Simulation summary

| Formula | Space group | System | Functional | Remark | Result |
|---|---|---|---|---|---|
| α-quartz silicon dioxide | P3221 | nearest-neighbor O_i–O_i pair, charge -1, spin 1/2, about C1 symmetry, nucleus: O with 1 O at 1.31 Å and 1 Si at 2.03 Å, part of the defect and with the most spin | DD-PBE0 on HSE06 geometries | - | ¹⁷O isotropic hyperfine coupling constant -62.6 MHz; ¹⁷O anisotropic HFCC A_aniso (A∥ = A_iso + 2A_aniso) -94.7 MHz; Voronoi spin population of the atom 0.531 electrons |
| alpha-aluminum oxide | - | N_O, charge +2, spin 1/2, about C1 symmetry, nucleus: O with 4 Al at 1.88 to 2.08 Å, 2.52 Å from the atom with the most spin | hybrid DFT (HSE06) | - | ¹⁷O isotropic hyperfine coupling constant -7.14 MHz; ¹⁷O anisotropic HFCC A_aniso (A∥ = A_iso + 2A_aniso) -8.00 MHz; ¹⁷O CQ 2.32 MHz; electric field gradient asymmetry parameter 0.27; Voronoi spin population of the atom 0.045 electrons; s-orbital spin population in the atom's PAW sphere 0.001 electrons |
| monoclinic hafnia | P21/c | nearest-neighbor Al_Hf–N_O pair, charge +1, spin 1/2, on the O site with 3 Hf at a mean 2.08 Å, about C1 symmetry, nucleus: O with 3 Hf at 2.06 to 2.11 Å, 2.62 Å from the atom with the most spin | hybrid DFT (HSE06) | this charge is never the stable one | ¹⁷O isotropic hyperfine coupling constant -6.07 MHz; ¹⁷O anisotropic HFCC A_aniso (A∥ = A_iso + 2A_aniso) -2.83 MHz; ¹⁷O CQ 1.09 MHz; electric field gradient asymmetry parameter 0.88; Voronoi spin population of the atom 0.015 electrons; s-orbital spin population in the atom's PAW sphere 0.001 electrons |
| ordered Hf0.5Zr0.5O2 | Pc | Sb_Hf, polar orthorhombic phase, Hf and Zr in alternate (001) planes, charge -2, spin 1/2, about C1 symmetry, nucleus: O with 1 Hf at 2.01 Å and 2 Zr at 2.08 to 2.17 Å, 2.17 Å from the atom with the most spin | hybrid DFT (HSE06) | this charge is never the stable one; a lower, rearranged state exists | ¹⁷O isotropic hyperfine coupling constant -1.18 MHz; ¹⁷O anisotropic HFCC A_aniso (A∥ = A_iso + 2A_aniso) -5.05 MHz; ¹⁷O CQ 0.54 MHz; electric field gradient asymmetry parameter 0.30; Voronoi spin population of the atom 0.068 electrons; local p-channel spin population (PAW-sphere projection) 0.012 electrons |
| InGaZnO4 | P2/m | W on In's site next to a vacancy of In, Ga and Zn ordered in rows, charge +1, spin 1/2, on the In site with 6 O at a mean 2.19 Å and the In site with 6 O at a mean 2.19 Å, about C1 symmetry, nucleus: O with 1 Zn at 2.02 Å and 2 In at 2.22 to 2.23 Å, with the most spin | PBEsol on HSE06 geometries | - | ¹⁷O isotropic hyperfine coupling constant -21.1 MHz; ¹⁷O anisotropic HFCC A_aniso (A∥ = A_iso + 2A_aniso) -84.5 MHz; ¹⁷O CQ -8.27 MHz; Voronoi spin population of the atom 0.592 electrons |
| rutile titania | - | Va_O, charge +1, spin 1/2, about Cs symmetry, nucleus: O with 3 Ti at 1.87 to 2.00 Å, 2.0 Å from the atom with the most spin | PBEsol on HSE06 geometries | the defect's images may have set the spin's place; its structure isn't quite that of the measured centre | ¹⁷O isotropic hyperfine coupling constant 4.94 MHz; ¹⁷O anisotropic HFCC A_aniso (A∥ = A_iso + 2A_aniso) -2.29 MHz; Voronoi spin population of the atom 0.013 electrons |
| zircon-type hafnium orthosilicate | - | nearest-neighbor N_O–H_i pair, charge +1, spin 1/2, about C1 symmetry, nucleus: O with 1 Si at 1.64 Å and 2 Hf at 2.12 to 2.31 Å, 2.77 Å from the atom with the most spin | DD-PBE0 on HSE06 geometries | this charge is never the stable one | ¹⁷O isotropic hyperfine coupling constant -6.09 MHz; ¹⁷O anisotropic HFCC A_aniso (A∥ = A_iso + 2A_aniso) -4.63 MHz; Voronoi spin population of the atom 0.025 electrons |
| zinc(II) oxide (ZnO) | - | As_O, charge 0, spin 1/2, about Cs symmetry, nucleus: O with 4 Zn at 1.97 to 1.99 Å, 3.33 Å from the atom with the most spin, mean of 2 alike | PBEsol on HSE06 geometries | - | ¹⁷O isotropic hyperfine coupling constant -12.0 MHz; ¹⁷O anisotropic HFCC A_aniso (A∥ = A_iso + 2A_aniso) -6.12 MHz; ¹⁷O CQ -0.69 MHz; Voronoi spin population of the atom 0.038 electrons |